Calculations on Y diffusing by the vacancy mechanism in Ni2Al3 (P-3m1) (on Al's site, paired with a vacancy of Al) with r2SCAN yield a Bader charge on Y in the most stable configuration of 1.69 e, a magnetic moment of the yttrium atom in the minimum-energy configuration of 0 μ_B, a relaxation volume Ω_rel of the lowest-energy state of -1.0 Å³, a shortest Y–Ni interatomic distance in the most stable configuration of 2.63 Å and a shortest Y–Al interatomic distance in the most stable configuration of 3.11 Å.